DFT results

r²SCAN+rVV10 predicts that rhombohedral YAuS2 (space group R-3m) (remark: has imaginary modes) has a most imaginary phonon frequency of -11 cm-1 and a highest phonon frequency of 409 cm-1.
r2SCAN gives tetragonal Ba4Nb3O10 (space group I4/mmm) a plasma energy of 3.5 eV, a root mean square Fermi speed of 0.52 ×10⁶ m/s, a coupling weighted logarithmic mean phonon energy of 33 meV, a coupling weighted root mean square phonon energy of 44 meV, a lambda times mean square phonon energy of 450 meV² and a phonon energy below which half of lambda lies of 42 meV.
HSE06 predicts that monoclinic Pd(SeO3)2 (space group P2_1/c) has an electronic permittivity of 4.85, a refractive index of 2.20, a birefringence of 0.260, a reflectance below the gap of 0.141 and an electronic polarisability of 17.4 Å³ per formula unit.
r²SCAN + spin-orbit coupling gives distorted perovskite SrHfS3 a undoped carriers of each sign (900 K) of 2.9e+15 per cm³.
HSE06 + spin-orbit coupling predicts that electrons as charge carriers in thortveitite-type Sc2Si2O7 has a Seebeck coefficient at 900 K (doping 1e+18 per cm³) of -720 μV/K, a Seebeck coefficient at 900 K (doping 1e+19 per cm³) of -522 μV/K, a Seebeck coefficient at 900 K (doping 1e+20 per cm³) of -326 μV/K and a Seebeck coefficient at 900 K (doping 1e+21 per cm³) of -144 μV/K.
r²SCAN and r²SCAN+rVV10 gives orthorhombic CsErSiS4 (space group P2_12_12_1) (remark: signs depend on the cell's orientation) an electrons' part of the Pockels coefficient (r52) of 0.16 pm/V, an electrons' part of the Pockels coefficient (r63) of 0.13 pm/V and an electrons' part of the Pockels coefficient (r41) of 0.16 pm/V.
r2SCAN predicts that rhombohedral ZnGeF6 (space group R-3) has a rms displacement at 298 K (Zn, c) of 0.087 Å, a rms displacement at 298 K (Zn, perpendicular to c) of 0.092 Å, a rms displacement at 298 K (Ge, c) of 0.075 Å, a rms displacement at 298 K (Ge, perpendicular to c) of 0.080 Å, a rms displacement at 298 K (F, c) of 0.110 Å and a rms displacement at 298 K (F, perpendicular to c) of 0.109 Å.
HSE06 + spin-orbit coupling gives trigonal CaBe2As2 (space group P-3m1) a undoped conductivity over relaxation time (600 K) of 0.00013 ×10¹⁸ per Ω m s and a undoped conductivity over relaxation time (900 K) of 0.0098 ×10¹⁸ per Ω m s.